Simulation summary

When Sr and Si co-doped wurtzite GaN (25% and 25% of cation sites, respectively) (stress-free, one quasi-random Ga24Sr12Si12N48 cell, single domain) is calculated with DFT (PBEsol) (remark: not checked against measurements; functionals disagree widely), the piezoelectric constant e33 is 0.59 C/m². When HfO$_2$:N,H in the polar Pca21 orthorhombic phase, 3.12% N and 3.12% H anion-site substitution (stress-free, Hf32O60N2H2 cell, single domain, axis 1 the long one and 3 along the polarization as counted from fluorite) is calculated with r2SCAN meta-GGA (remark: not checked against measurements), the piezoelectric constant e33 is -0.97 C/m², the piezoelectric constant e31 is -1.66 C/m², the piezoelectric constant e32 is -1.35 C/m², the piezoelectric constant e15 is -0.29 C/m² and the piezoelectric constant e24 is 0.55 C/m². When Mg-doped wurtzite ZnS with Mg on 25% of cation sites (stress-free, one quasi-random Zn36Mg12S48 cell, single domain) is calculated with r2SCAN meta-GGA (remark: not checked against measurements), the piezoelectric constant e33 is 0.29 C/m², the piezoelectric constant e31 is -0.18 C/m², the piezoelectric constant e15 is -0.14 C/m² and the piezoelectric constant e31,f of a clamped film is -0.28 C/m². When wurtzite GaN with Lu on 33.3% of the cation sites ((0001) film at +2% biaxial strain, one quasi-random Ga32Lu16N48 cell, single domain) is calculated with r2SCAN meta-GGA (remark: not checked against measurements), the piezoelectric constant e33 is 2.23 C/m², the piezoelectric constant e31 is -0.48 C/m², the piezoelectric constant e15 is -0.15 C/m² and the piezoelectric constant e31,f of a clamped film is -1.73 C/m². When cation-codoped polar orthorhombic ZrO$_2$ containing Zn (6.25% of cation sites) and Mo (6.25% of cation sites) (stress-free, one quasi-random Zr28Zn2Mo2O64 cell, single domain, axis 1 the long one and 3 along the polarization as counted from fluorite) is calculated with DFT-LDA (remark: not checked against measurements), the piezoelectric constant e33 is -1.88 C/m², the piezoelectric constant e31 is -1.81 C/m², the piezoelectric constant e32 is -1.90 C/m², the piezoelectric constant e15 is -0.21 C/m² and the piezoelectric constant e24 is 0.85 C/m². We ran r2SCAN meta-GGA on cation-codoped polar orthorhombic ZrO$_2$ containing Ga (3.12% of cation sites) and V (3.12% of cation sites) (stress-free, one quasi-random Zr30GaVO64 cell, single domain, axis 1 the long one and 3 along the polarization as counted from fluorite) (remark: not checked against measurements) and found that its piezoelectric constant e33 is -1.75 C/m², its piezoelectric constant e31 is -2.65 C/m², its piezoelectric constant e32 is -2.14 C/m², its piezoelectric constant e15 is -0.51 C/m² and its piezoelectric constant e24 is 0.82 C/m². When cation-codoped polar orthorhombic ZrO$_2$ containing Si (3.12% of cation sites) and Sn (3.12% of cation sites) (stress-free, one quasi-random Zr30SiSnO64 cell, single domain, axis 1 the long one and 3 along the polarization as counted from fluorite) is calculated with DFT-LDA (remark: not checked against measurements), the piezoelectric constant e33 is -2.09 C/m², the piezoelectric constant e31 is -1.89 C/m², the piezoelectric constant e32 is -2.04 C/m², the piezoelectric constant e15 is -0.30 C/m² and the piezoelectric constant e24 is 0.92 C/m². We ran DFT (PBEsol) on polar orthorhombic (Pca21) HfO2 with Mg on 6.25% of the cation sites and compensating vacancies on 3.12% of the O sites ((001) film at -2% biaxial strain, one quasi-random Hf30Mg2O62 cell, single domain, axis 1 the long one and 3 along the polarization as counted from fluorite) (remark: not checked against measurements) and found that its piezoelectric constant e33 is -0.10 C/m², its piezoelectric constant e31 is 0.26 C/m², its piezoelectric constant e32 is -1.13 C/m², its piezoelectric constant e15 is 0.32 C/m² and its piezoelectric constant e24 is 1.01 C/m². We ran r2SCAN+rVV10 on Sn-doped polar orthorhombic ZrO$_2$ (Pca2₁) with Sn on 6.25% of cation sites ((111) film at -2% biaxial strain, one quasi-random Zr30Sn2O64 cell, single domain, axis 1 the long one and 3 along the polarization as counted from fluorite) (remark: not checked against measurements) and found that its piezoelectric constant e33 is -2.32 C/m², its piezoelectric constant e31 is -1.54 C/m², its piezoelectric constant e32 is -2.10 C/m², its piezoelectric constant e15 is -0.20 C/m² and its piezoelectric constant e24 is 0.68 C/m². We ran DFT-LDA on cation-codoped polar orthorhombic HfO$_2$ containing Ca (6.25% of cation sites) and Nb (12.5% of cation sites) (stress-free, one quasi-random Hf26Nb4Ca2O64 cell, single domain, axis 1 the long one and 3 along the polarization as counted from fluorite) (remark: not checked against measurements; linear only in small strains) and found that its piezoelectric constant e33 is -1.21 C/m², its piezoelectric constant e31 is -1.35 C/m², its piezoelectric constant e32 is -1.37 C/m², its piezoelectric constant e15 is -0.08 C/m² and its piezoelectric constant e24 is 0.94 C/m². When Ca and Ti co-doped wurtzite GaN (8.33% and 8.33% of cation sites, respectively) ((0001) film at 0% biaxial strain, one quasi-random Ga40Ca4Ti4N48 cell, single domain) is calculated with DFT-LDA (remark: not checked against measurements), the piezoelectric constant e33 is 1.19 C/m², the piezoelectric constant e31 is -0.38 C/m², the piezoelectric constant e15 is -0.31 C/m² and the piezoelectric constant e31,f of a clamped film is -0.81 C/m². When Fe-doped wurtzite GaN with Fe on 4.17% of cation sites (stress-free, one quasi-random Ga46Fe2N48 cell, single domain) is calculated with r2SCAN+rVV10 (remark: not checked against measurements), the piezoelectric constant e33 is 0.78 C/m², the piezoelectric constant e31 is -0.43 C/m², the piezoelectric constant e15 is -0.30 C/m² and the piezoelectric constant e31,f of a clamped film is -0.63 C/m².